PBEsol + a Boltzmann size-effect model run on tetragonal WNi4 [I4/m, tetragonal], no grain boundaries, completely diffuse surface scattering, orientation average (remark: not checked against measurements; its bulk resistivity comes from a calculation that missed its lab check) finished: square-wire resistivity at 295 K (5 nm wide) = 53.2 μΩ cm, square-wire resistivity at 295 K (10 nm wide) = 40.0 μΩ cm, square-wire resistivity at 295 K (20 nm wide) = 33.5 μΩ cm, square-wire resistivity at 295 K (50 nm wide) = 29.8 μΩ cm